Simulation summary

hexagonal ZnTe (zinc telluride) in P6_3mc, +0.5% strain applied along the [0001] axis | GGA-PBEsol | a-axis length 4.270 angstrom | unit-cell edge length c 14.09 angstrom | ρ 5.762 g/cm³ | mean nearest-neighbor separation 2.622 angstrom | shortest Zn nearest-neighbour distance 2.622 angstrom | first-shell Zn bond distance (max.) 2.635 angstrom [measured: unstrained ZnTe (F-43m): density = 5.65 g/cm³]
Ag2BrI in R3m | PET-OMat-S (machine-learned potential) (remark: without LO-TO splitting) | highest optical phonon frequency at Γ 122 cm^-1
trigonal SnVS4 in P3m1, (0001) plane strained biaxially by -1% | PBE+D3(BJ) | net magnetization 0.17 μ_B/atom
B27 iron monoboride, +2.4% biaxial strain in (100), no Poisson relaxation | GGA-PBE (remark: doubtful) | strain energy E_s 18.34 meV/atom
Cd2Zn2S3Se in P3m1 | GGA-PBEsol | Debye temperature (elastic) 247.0 K
hexagonal MoVTe4 in P-6m2 | GGA-PBEsol | density of states within about 0.2 eV of the Fermi energy 0.292 states/eV per atom | spin polarization near E_F -25.60 % | largest single-site spin moment (m_max) 0.835 μB
tetragonal Pb5InY2 in I4/mmm | GGA-PBE | compression modulus 49 GPa
orthorhombic MoW in Ama2 | MS2 | density of states within about 0.2 eV of the Fermi energy 0.452 states/eV per atom
trigonal ZrCe2Se6 in P-3m1 | GGA-PBEsol | frequency of the lowest Γ-point optical mode (negative values denote imaginary frequencies) 29.54 cm^-1
LiBi in P4/mmm, at 1 GPa | GGA-PBE (remark: doubtful) | density of states within about 0.2 eV of the Fermi energy 0.314 states/eV per atom
InBTeF4 in F-43m | GGA-PBE (remark: doubtful; without LO-TO splitting) | highest optical phonon frequency at Γ 1005 cm^-1
hexagonal BiCd3NAs2 in P-6m2, at 4.5 GPa | DFT-LDA | computed band gap 0.00 eV